{"formula": "rhombohedral YKSTe", "sg": "R3m", "xc": "DFT-HSE06", "calculated smallest direct gap [eV]": 2.841}
{"formula": "tetragonal BaCuInSi2", "sg": "I-4m2", "case": "using the BaCuAlSi2 cell parameters", "xc": "HISS", "lowest optical phonon at the zone centre (negative if imaginary) [cm⁻¹]": -26.26}
{"formula": "monoclinic AgSb3O6", "sg": "P2/m", "case": "using the AgBi3O6 cell parameters", "xc": "DFT-r2SCAN", "remark": "without LO-TO splitting", "highest zone-center phonon [cm⁻¹]": 532}
{"formula": "CuGa2S4", "sg": "I-4", "xc": "DFT-PBEsol", "lowest optical phonon at the zone centre (negative if imaginary) [cm⁻¹]": 103.0}
{"formula": "orthorhombic Cs2Ni3Se4", "sg": "Fmmm", "xc": "r²SCAN50", "calculated smallest direct gap [eV]": 5.662}
{"formula": "monoclinic InGaSSe", "sg": "Cm", "xc": "rev-vdW-DF2", "hole mass (harmonic mean over directions) [m_e]": 0.358, "shear modulus (Hill average) [GPa]": 19.48, "Young's modulus (Hill average) [GPa]": 48.16, "Poisson's ratio (Hill average)": 0.236}
{"formula": "monoclinic Hf2ZrTiS4Se4", "sg": "C2/m", "xc": "rVV10", "shear modulus (Hill average) [GPa]": 23.85, "Young's modulus (Hill average) [GPa]": 59.09, "highest zone-centre vibration of the computed cell [cm⁻¹]": 303.2, "Poisson's ratio (Hill average)": 0.239}
{"formula": "orthorhombic Ba2CuO3", "sg": "Immm", "xc": "DFT-PBEsol", "volume [Å³ per atom]": 17}